Formula & Symmetry & Method & Atomic volume [Å³ per atom] \\
\hline
Pd3Ni3Ag2AuIn6 & R3 & DFT-PBEsol & 17.7 \\